Computed values

Formula; Space group; System; Theory; Remark; Result
lanthana; P6/mmm, no. 191; neutral vacant lanthanum site (Vac_{La}), in the oxygen-rich limit, using a cell of 30 atoms; DFT (PBE); doubtful; defect formation energy 2.15 eV
ordered Sc0.4In0.4Al0.1Ga0.1N; Pm, no. 6; -; DFT (r2SCAN); -; V/N 11.4 A^3/atom
NbSn2; Fddd; (010) surface, 7.4 Å film; DFT (PBE); -; work function φ 4.18 eV
ordered W0.5Mo0.5Se2; C2/m, no. 12; isolated sheet, number of layers: 1; optB88-vdW; doubtful: it includes the strain energy of another functional's geometry; formation energy from the elements -0.50 eV/atom